First-principles data

nickel monoaluminide [No. 221], Ge impurity, rich limits from the elemental reference phases or the onset of spontaneous vacancy formation, neglecting secondary compound phases / PBEsol on r2SCAN geometries (remark: the same calculation in r2SCAN missed its lab check; this route is in doubt) / equilibrium activation energy of diffusion by Ni vacancies, from its most stable site (Ni-rich): 6.36 eV / equilibrium activation energy of diffusion by Al vacancies, from its most stable site (Ni-rich): 2.66 eV / equilibrium activation energy of diffusion by Ni vacancies, from its most stable site (Al-rich): 3.00 eV / equilibrium activation energy of diffusion by Al vacancies, from its most stable site (Al-rich): 3.78 eV
NiSi [Pnma], dissolved Cu, rich limits set by the pure elements or spontaneous vacancies, ignoring other compounds / r²SCAN (remark: this method missed its lab check) / equilibrium activation energy of diffusion by Ni vacancies, from its most stable site (Ni-rich): 5.66 eV / equilibrium activation energy of diffusion by Si vacancies, from its most stable site (Ni-rich): 1.96 eV / equilibrium activation energy of diffusion by Ni vacancies, from its most stable site (Si-rich): 3.42 eV / equilibrium activation energy of diffusion by Si vacancies, from its most stable site (Si-rich): 3.50 eV